HfO₂(-111) in its monoclinic phase, terminated by 2.3 terminal and 2.3 bridging OH per square nanometre, with HCl then added at 0.8 per square nanometre, recoil ejection of HfCl from the surface, recoil group: whole HfCl, direction: outward normal, Hf-O bonds to surface: 6, depth of group's Hf below highest atom: 2.41 Å, cell: 1.31 nm², temperature: 0 K by r2SCAN => mean length of its Hf-O bonds to the surface (before the kick) 2.16 Å, Hf-Cl bond length within the group (before the kick) 2.49 Å, total Bader charge of the group (before the kick) 1.93 e, Bader charge of the kicked Hf (before the kick) 2.64 e, mean Bader charge of the O bonded to it (before the kick) -1.31 e